{"formula": "rhombohedral PbBi2Se4", "sg": "R-3m", "xc": "HSE06 with spin-orbit coupling", "spin–orbit lowering of the HSE06 gap Eg [eV]": 0.76}
{"formula": "hexagonal TlBiPo2", "sg": "P63/mmc", "xc": "HSE06 with spin-orbit coupling", "spin–orbit lowering of the HSE06 gap Eg [eV]": 0.42}
{"formula": "BaNiSiP2", "sg": "I-4m2", "xc": "HSE06 with spin-orbit coupling", "spin–orbit lowering of the HSE06 gap Eg [eV]": 0.00}
{"formula": "K2Pb2BiSb", "sg": "P3m1", "xc": "HSE06 with spin-orbit coupling", "spin–orbit lowering of the HSE06 gap Eg [eV]": 0.52}